HISS gives Ru2GaAl (Fm-3m) a calculated band-gap energy of 0.00 eV. PBEsol predicts that Cd4 Hg1 S4 Te1 (Imm2) (under biaxial strain of -2% in the (001) plane) (remark: doubtful: the gap is so narrow that the bands may be crossed or inverted) has a calculated band-gap energy of 0.07 eV. LDA predicts that Ag1 Cu1 In4 Sn4 (Amm2) has a calculated band-gap energy of 0.00 eV. HSE12s gives scheelite-type hafnium silicate a calculated band-gap energy of 6.97 eV. In experiments on HfSiO4 (amorphous), the band gap is 6.0 eV. RS-DDH gives Al1 N2 Sc1 (P4/nmm) a calculated band-gap energy of 1.28 eV. MS-B86bl gives TiHg (Pmma) (on the lattice of TiAu) a calculated band-gap energy of 0.00 eV. HSE06 gives O6 P2 Pd1 (Pmna) ([100] axis strained by +3%, remaining dimensions unchanged) a calculated band-gap energy of 3.90 eV. HSE06+D3(BJ) gives F8 Nb1 Ta1 (Cmmm) a calculated band-gap energy of 0.96 eV. HSE06 predicts that Mg3 Se3 Te1 Zn1 (Cm) has a calculated band-gap energy of 2.47 eV. HSE06 gives As2 Au1 Cu1 Sr2 (P-6m2) a calculated band-gap energy of 0.00 eV. vdW-DF2 predicts that Al2B4N3P3 (C222) (+3% uniaxial strain along [100], other dimensions held) has a calculated band-gap energy of 0.75 eV. LDA gives Al3 Au2 Ba1 (P6/mmm) a calculated band-gap energy of 0.00 eV. revPBE0 predicts that Cd2 S3 Te2 Zn3 (R3m) has a calculated band-gap energy of 1.36 eV. r2SCAN gives As1 Ca1 Cd1 Cl1 (R-3m) a calculated band-gap energy of 1.53 eV. revPBE0 predicts that B2 Ga3 Sb5 (Imm2) has a calculated band-gap energy of 1.28 eV. HISS predicts that Mo1 Nb3 Ru2 (Cmmm) has a calculated band-gap energy of 0.00 eV. GW (G₀W₀@HSE06) gives tetragonal lead titanate a calculated band-gap energy of 3.84 eV. r²SCAN+D3(BJ) predicts that Li1 O8 (Cm) (pressurized to 6 GPa) has a calculated band-gap energy of 0.00 eV. r2SCAN gives Co1 Cs1 S2 (Immm) (-2.4% strain applied along the [001] axis) a calculated band-gap energy of 0.00 eV. HSEsol gives Ag1 Ga1 O8 Se2 (C2/m) (under biaxial strain of -3% in the (001) plane, other dimensions fixed) a calculated band-gap energy of 3.22 eV. HISS predicts that Ge3 La2 Pt1 (Imm2) (at the lattice parameters of La<sub>2</sub>PtSi<sub>3</sub>) has a calculated band-gap energy of 0.00 eV. HSE06 predicts that Cu2 O1 S1 (Fmmm) (remark: doubtful: it relaxed to a cell whose proportions differ from the given one's by over 8%) has a calculated band-gap energy of 0.00 eV. PBE0 gives barium orthostannate (Fmmm) (at the lattice parameters of Sr<sub>2</sub>SnO<sub>4</sub>) a calculated band-gap energy of 5.86 eV. r²SCAN+D3(BJ)-ATM predicts that As1 Ca1 Ga1 O1 (P6<sub>3</sub>mc) (at the lattice parameters of CaAlAsO) has a calculated band-gap energy of 2.10 eV.